First-principles data

Al2CO in I-42d was studied in DFT (PBEsol), where its calculated minimum direct band gap equals 2.209 eV.
Within DFT (PBEsol), orthorhombic intermetallic RuGa2 in Fddd is found to have an atomic volume of 13.9 Å³/atom.
Within optPBE-vdW, monoclinic lithium sodium zinc sulfide LiNaZnS2 in C2/c is found to have a formation enthalpy of -1.13 eV atom⁻¹.
triclinic Ag4S3SeSn2Te2 in P1 was studied in evGW@r²SCAN, where its calculated band gap equals 0.81 eV.
tetragonal tantalum nickel silicide TaNi2Si2 in I4/mmm (same cell size and shape as HfNi2Si2) was studied in DFT (r2SCAN), where its density of states N(E) averaged over approximately EF ± 0.2 eV equals 0.441 states/eV per atom.
hexagonal cadmium manganese selenide Cd2MnSe3 in P63mc was studied in SOGGA (remark: not the ground state), where its largest atomic spin magnetic moment equals 4.292 μ_B.
Al8NP7 in P-4m2 (at 1.5 GPa) was studied in PET-MAD-S 1.6 (machine-learned potential), where its atomic volume equals 18.6 Å³/atom.
tetragonal Ag2SiTe4Zn in I-42m was studied in DFT (PBEsol), where its elastic stiffness c44 equals 23.09 GPa, its Voigt-Reuss-Hill Poisson ratio ν_VRH equals 0.351, its longitudinal sound velocity vl (polycrystalline) equals 3.516 km/s, its transverse elastic wave velocity in the polycrystal equals 1.684 km/s and its ΘD (elastic) equals 183.4 K.
Within DFT (PBEsol), cubic intermetallic LiHfRhPb in F-43m is found to have a formation enthalpy of -0.50 eV atom⁻¹.
Within DFT (LDA), orthorhombic hafnium niobium carbide HfNb2C in Cmmm is found to have an atomic volume of 15.5 Å³/atom.
Within r²SCAN+rVV10, tetragonal F2Mn2OS2Sr2 in I4/mmm is found to have a largest atomic spin magnetic moment of 4.091 μ_B.
cubic intermetallic HfScTa4 in F-43m was studied in PET-OMat-S (machine-learned potential), where its formation enthalpy equals 0.16 eV atom⁻¹.
Within hybrid DFT (HSE06), trigonal Al3AsP2 in P3m1 (pressurized to 3 GPa) is found to have a calculated band gap of 1.98 eV.
Within B3LYP, tetragonal indium aluminum nitride In4AlN5 in I-4m2 is found to have a calculated band gap of 1.47 eV.
Within RPA@r²SCAN, tetragonal potassium sodium cadmium sulfide KNaCdS2 in I-4m2 is found to have a formation enthalpy of -1.14 eV atom⁻¹.
Within hybrid DFT (HSE06), orthorhombic potassium yttrium fluoride KY2F7 in Cmmm is found to have a calculated minimum direct band gap of 8.654 eV.